Co2 Cu1 Hf1 [P4/mmm]; r²SCAN; density: 11.65 g/cm³; mean distance to the nearest neighbour: 2.593 Å; lattice constant a: 3.829 Å; lattice constant c: 3.499 Å; mean distance from the Co site to its 12 nearest neighbours: 2.631 Å
Sn1 Te5 Zn4 [R-3m]; r²SCAN; density: 6.758 g/cm³; mean distance to the nearest neighbour: 2.880 Å; lattice constant a: 4.128 Å; lattice constant c: 50.87 Å; mean distance from the Zn site to its 6 nearest neighbours: 2.891 Å
In1 Li2 [I4/mmm]; r²SCAN; density: 3.884 g/cm³; mean distance to the nearest neighbour: 2.856 Å; lattice constant a: 3.359 Å; lattice constant c: 9.754 Å; mean distance from the Li site to its 12 nearest neighbours: 3.017 Å
ordered Sn0.125Si0.875 [Amm2]; r²SCAN; density: 3.011 g/cm³; mean distance to the nearest neighbour: 2.381 Å; lattice constant a: 3.940 Å; lattice constant b: 7.895 Å; lattice constant c: 11.18 Å; mean distance from the Sn site to its 4 nearest neighbours: 2.521 Å
Ag1 F1 Na2 Po1 [P4/mmm]; r²SCAN; density: 6.058 g/cm³; mean distance to the nearest neighbour: 2.502 Å; mean distance from Na to its 2 nearest neighbours: 2.247 Å; mean distance from Ag to its 2 nearest neighbours: 2.592 Å
CaMg3O2S2 [C2]; r²SCAN; density: 2.578 g/cm³; mean distance to the nearest neighbour: 2.122 Å; lattice constant a: 9.526 Å; lattice constant b: 5.744 Å; lattice constant c: 5.841 Å; β of the conventional cell: 122.6 °
magnesium silicon nitride (MgSiN2) [Cm]; r²SCAN; density: 3.142 g/cm³; mean distance to the nearest neighbour: 1.796 Å; lattice constant a: 10.12 Å; lattice constant b: 3.017 Å; lattice constant c: 5.624 Å; β of the conventional cell: 98.34 ° [lab value: MgSiN2 (Pna21): density = 3.12 g/cm³ (X-ray density, X-ray powder diffraction)]
antifluorite dilithium telluride [Fm-3m], -1% biaxial strain in the (001) plane; r²SCAN; density: 3.449 g/cm³; mean distance to the nearest neighbour: 2.807 Å; shortest distance from Li to its first shell of neighbours: 2.807 Å; longest distance from Li to its first shell of neighbours: 2.807 Å; strain normal to the (001) plane: 0.645 % [lab value: unstrained Li2Te (fluorite, Fm-3m): density = 3.39 g/cm³ (X-ray)]
Pb1 Se6 Te1 Zr1 [Cm]; PBEsol; density: 6.510 g/cm³; mean distance to the nearest neighbour: 2.728 Å; lattice constant a: 13.43 Å; lattice constant b: 3.842 Å; lattice constant c: 8.985 Å; β of the conventional cell: 98.09 °
As1 K1 S2 [P-3m1]; HSE06; density: 3.222 g/cm³; mean distance to the nearest neighbour: 2.739 Å; lattice constant a: 3.792 Å; lattice constant c: 7.372 Å; mean distance from the As site to its 6 nearest neighbours: 2.596 Å
LaBiInS4Cl [Cm]; r²SCAN; density: 5.394 g/cm³; mean distance to the nearest neighbour: 2.659 Å; lattice constant a: 12.48 Å; lattice constant b: 4.013 Å; lattice constant c: 8.438 Å; β of the conventional cell: 114.2 °
As1 Br1 Zn2 [I-42d]; r²SCAN; density: 4.756 g/cm³; mean distance to the nearest neighbour: 2.453 Å; lattice constant a: 5.800 Å; lattice constant c: 11.86 Å; mean distance from the As site to its 4 nearest neighbours: 2.361 Å
ordered GaSb0.75As0.25 [R3m]; r²SCAN; density: 5.463 g/cm³; mean distance to the nearest neighbour: 2.577 Å; lattice constant a: 4.261 Å; lattice constant c: 41.72 Å; mean distance from the Sb site to its 4 nearest neighbours: 2.632 Å
Au1 Ga3 Mg3 Pt2 [P-62m]; r²SCAN; density: 9.262 g/cm³; mean distance to the nearest neighbour: 2.640 Å; mean distance from the Au site to its 9 nearest neighbours: 2.708 Å
Cs1 F6 Tl1 Zr1 [P312]; PBEsol; density: 4.213 g/cm³; mean distance to the nearest neighbour: 2.210 Å; lattice constant a: 6.570 Å; mean distance from the Tl site to its 6 nearest neighbours: 2.734 Å
Al1 Ba1 Ge1 Zn2 [I4mm]; PBEsol; density: 5.744 g/cm³; mean distance to the nearest neighbour: 2.765 Å; lattice constant a: 4.443 Å; lattice constant c: 10.77 Å; mean distance from the Al site to its 5 nearest neighbours: 2.608 Å